Simulation summary

Compound  System  Functional  Remark  Result
clean Ru(0001) surface  reaction Cu(dmap)2 → Cu(dmap)* + dmap* (Cu(dmap)2 = bis(1-dimethylamino-2-propoxo)copper), 1.57 nm² surface unit cell, gas-phase pressure of 10 Pa  transition-state theory on r²SCAN+rVV10  this method missed its lab check on sticking probabilities; a higher saddle may lie on the way; the adsorbed molecule has a nearly broken bond; the product can fall back, so it assumes a further step that takes 1 s; with estimated vibrations  log10 of net reaction events per site per second at 150 °C, disregarding competing reactions -0.9; log10 of net reaction events per site per second at 250 °C, disregarding competing reactions 1.6; log10 of net reaction events per site per second at 350 °C, disregarding competing reactions 1.8; log10 of net reaction events per site per second at 450 °C, disregarding competing reactions 1.4
non-crystalline HfO$_2$ with 6.7 surface OH groups per square nanometer  reaction [C6H6N]* + GaCl3 → Cl* + [C6H6N]GaCl2 at a full inhibitor layer of aniline (bound by aniline + OH* → C6H6N* + H2O; 4.2 per nm²), less one molecule per cell,, 1.19 nm² surface unit cell, gas-phase pressure of 10 Pa  transition-state theory on optB88-vdW//r²SCAN+rVV10  not checked against measurements; from a constrained structure, not a true saddle; one patch of a glass that a learned potential made; with estimated vibrations  log10 of the rate constant from the adsorbed state in s⁻¹ at 250 °C 7.5
clean W(110) surface  MoCl5 adsorbed on a full inhibitor layer of imidazole (bound by imidazole → C3H3N2* + ½ H2; 6.1 per nm²), 1.48 nm² of surface per supercell  transition-state theory on rev-vdW-DF2//r²SCAN+rVV10  not checked against measurements; each molecule is taken to wait as the bound ion; the adsorbed precursor is ionized, so this holds only at about one per cell; with estimated vibrations  Arrhenius desorption activation energy of the intact molecule at 400 °C 2.69 eV; decadic logarithm of the molecular desorption rate constant in s⁻¹ at 250 °C -9.1; decadic logarithm of the molecular desorption rate constant in s⁻¹ at 400 °C -3.3; decadic logarithm of the molecular desorption rate constant in s⁻¹ at 550 °C 0.4
clean Ir(111) surface  inhibitor layer of (dimethylamino)trimethylsilane (bound by SiMe3(NMe2) → SiC5H14N* + ½ H2), 1.59 nm² of surface per supercell  r²SCAN+rVV10  this method missed its lab check on layers' densities and losses  stepwise reaction energy per added molecule for a coverage increase from 0 to 0.6 molecules/nm² -1.41 eV
clean Cu(111) surface  reaction SiMe2Cl2 → SiMe2Cl* + Cl* (SiMe2Cl2 = dichlorodimethylsilane), 0.88 nm² of surface per supercell  r²SCAN+rVV10  not checked against measurements  reaction energy with the products still adsorbed, referenced to the separated reactants -1.17 eV
amorphous Al2O3 with 7.2 OH per nm²  reaction O-H* + Ru(acac)2(CO)2 → O-Ru(acac)(CO)2* + Hacac (Ru(acac)2(CO)2 = bis(acetylacetonato)dicarbonylruthenium), 2.22 nm² cell, gas at 10 Pa  transition-state theory on optB88-vdW//r²SCAN+rVV10  r2SCAN+rVV10 missed its lab check on sticking probabilities; one patch of a glass that a learned potential made; the slab has a lower form  log10 of net reaction events per site per second at 150 °C, disregarding competing reactions -8.8; log10 of net reaction events per site per second at 250 °C, disregarding competing reactions -5.4; log10 of net reaction events per site per second at 350 °C, disregarding competing reactions -4.5; log10 of net reaction events per site per second at 450 °C, disregarding competing reactions -4.1
non-crystalline SiO$_2$ with 4.1 surface OH groups per square nanometer  reaction [C6H5O]* + MoCl5 → Cl* + [C6H5O]MoCl4 at a full inhibitor layer of phenol (bound by phenol + OH* → C6H5O* + H2O; 4.1 per nm²), less one molecule per cell,, 1.45 nm² surface unit cell, gas-phase pressure of 10 Pa  transition-state theory on optB88-vdW//r²SCAN+rVV10  not checked against measurements; an unconfirmed saddle; one patch of a glass that a learned potential made; the slab has a lower form; with estimated vibrations  log10 of net reaction events per site per second at 250 °C, disregarding competing reactions -8.4; log10 of net reaction events per site per second at 400 °C, disregarding competing reactions -6.8; log10 of net reaction events per site per second at 550 °C, disregarding competing reactions -5.8
β-Si3N4(0001) with 6.0 OH and 6.0 NH per nm², carrying the product of O-H* + Mo(C6H6)2 → O-Mo(C6H6)(C6H6·H)*  reaction Mo(C6H6)(C6H6·H)* + H2 → MoH(C6H6)* + C6H6·H2, 1.50 nm² of surface per supercell  r²SCAN+rVV10  not checked against measurements; the slab has a lower form  reaction energy with the products still adsorbed, referenced to the separated reactants 0.34 eV; reaction energy to the fully separated products, referenced to the separated reactants 0.80 eV; byproduct desorption energy, E$_{des}$ 0.47 eV
clean (100) surface of TiN  reaction [C5H7O2]* + Ru(cymene)(chd) → [C5H7O2]Ru(cymene)* + chd (Ru(cymene)(chd) = (1,3-cyclohexadiene)(p-cymene)ruthenium) at a full inhibitor layer of acetylacetone (enol) (bound by Hacac → C5H7O2* + ½ H2; 3.4 per nm²), 1.78 nm² of surface per supercell  optB88-vdW//r²SCAN+rVV10  not checked against measurements; from a constrained structure, not a true saddle  ΔE$_{TS}$ (vs. separated reactants) 4.56 eV
hydroxylated wurtzite ZnO(0001), with 5.6 bridging OH per nm²  reaction O-H* + HfCl4 → O-HfCl3* + HCl at a full inhibitor layer of (dimethylamino)trimethylsilane (bound by SiMe3(NMe2) + H* → SiC3H9* + C2H7N; 2.8 per nm²), 1.44 nm² cell  HSE06-D3(BJ)//r²SCAN+rVV10  not checked against measurements; a surface atom is drawn up, over an unknown barrier; from a constrained structure, not a true saddle; other bonds change too; the polar slab has an unscreened field; the top may be a constrained point on the way into the layer  ΔE$_{TS}$ (vs. separated reactants) 0.09 eV; increase in TS energy caused by the inhibitor, relative to the uninhibited surface, each at its best site 3.22 eV
w-CoO(0001) with a bridging OH density of 5.7 × 10¹⁴ cm⁻² (Co native oxide model)  reaction C3H9Si* + H2O → C3H10OSi + H* at a full inhibitor layer of (dimethylamino)trimethylsilane (bound by SiMe3(NMe2) + H* → SiC3H9* + C2H7N; 2.8 per nm²), 1.40 nm² surface unit cell, gas-phase pressure of 10 Pa  transition-state theory on r²SCAN+rVV10  this method missed its lab check on layers' densities and losses; a higher saddle may lie on the way; a lower path may exist; includes a rearrangement of the surface; the saddle covers only part of the step; with estimated vibrations  log10 of the frequency factor for reaction of the adsorbed molecule in s⁻¹ at 250 °C 12.8; log10 of the rate constant from the adsorbed state in s⁻¹ at 250 °C -0.7
clean (100) surface of TiC  reaction Ru(EtCp)2 → C14H17Ru* + H* (by C-H scission; Ru(EtCp)2 = bis(ethylcyclopentadienyl)ruthenium) at a full inhibitor layer of butanethiol (bound by BuSH → C4H9S* + H*; 2.5 per nm²), less one molecule per cell,, 1.21 nm² of surface per supercell  r²SCAN+rVV10  not checked against measurements; an unconfirmed saddle  ΔE$_{TS}$ (vs. separated reactants) 1.01 eV; reaction barrier from the adsorbed state 2.23 eV; increase in TS energy caused by the inhibitor, relative to the uninhibited surface, each at its best site 0.38 eV
non-crystalline TiO$_2$ with 4.1 surface OH groups per square nanometer  reaction Mo(C6H6)2 → Mo(C6H6)* + C6H6, 1.46 nm² of surface per supercell  optB88-vdW//r²SCAN+rVV10  not checked against measurements; a structure isn't fully relaxed; one patch of a glass that a learned potential made  reaction energy to the fully separated products, referenced to the separated reactants 0.02 eV
clean Ta(110) surface  reaction Ru(tmm)(CO)3 → C7H5O3Ru* + H* (by C-H scission; Ru(tmm)(CO)3 = tricarbonyl(trimethylenemethane)ruthenium), 1.23 nm² of surface per supercell  r²SCAN+rVV10  this method missed its lab check on barriers  ΔE$_{TS}$ (vs. separated reactants) -7.72 eV
clean Mo(110) surface  dimethylbis(methylcyclopentadienyl)hafnium adsorbed, 1.12 nm² surface unit cell, gas-phase pressure of 10 Pa  transition-state theory on rev-vdW-DF2//r²SCAN+rVV10  this method missed its lab check on desorption; the adsorbed molecule has a nearly broken bond  log10(equilibrium coverage) of the molecularly adsorbed species at 250 °C, as a fraction of sites and with reactions neglected 0.0
clean Pt(111) surface  reaction Ru(EtCp)(NC4H4) → Ru(EtCp)* + NC4H4* (Ru(EtCp)(NC4H4) = (ethylcyclopentadienyl)(pyrrolyl)ruthenium), 1.07 nm² of surface per supercell  RPBE//r²SCAN+rVV10  r2SCAN+rVV10 missed its lab check on barriers; its electronic state is in doubt  ΔE$_{TS}$ (vs. separated reactants) 0.94 eV